Computed values

compound	space group	system	theory	remark	result
Al-Cu compound AlCu	-	(100) slab, ca. 11 Å thick, outermost aluminum exchanged for indium	GGA-PBEsol	-	density of states within about 0.2 eV of the Fermi energy 0.323 states/eV per atom
Hf2CN	P-3m1	(10-10) surface, 8.2 Å film	DFT-LDA	-	density of states within about 0.2 eV of the Fermi energy 0.601 states/eV per atom
Ag(10-11) surface	R-3m	7.4 Å slab	SCC-DFTB (tight binding)	-	density of states within about 0.2 eV of the Fermi energy 0.336 states/eV per atom
Fe3Ge2 (iron germanide)	P-6m2	(11-20) surface plane, 3.9 Å slab	r²SCAN	-	density of states within about 0.2 eV of the Fermi energy 0.654 states/eV per atom; spin polarization around the Fermi energy -29.00 %; maximum spin magnetic moment on a single atom 2.617 Bohr magnetons
Hf4CN2(100) surface	I4/mmm	4.5 Å slab	r²SCAN	-	density of states within about 0.2 eV of the Fermi energy 0.332 states/eV per atom
NiSi (nickel silicide)	-	(100) slab, ca. 8 Å thick, outermost silicon exchanged for germanium	DFT-LDA	-	density of states within about 0.2 eV of the Fermi energy 0.587 states/eV per atom
TiHfCN(110) surface	P4/mmm	4.4 Å slab	GGA-PBE	-	density of states within about 0.2 eV of the Fermi energy 0.351 states/eV per atom
In-Bi compound InBi	-	(100) slab, ca. 12 Å thick, outermost bismuth exchanged for arsenic	GGA-PBEsol	doubtful	density of states within about 0.2 eV of the Fermi energy 0.269 states/eV per atom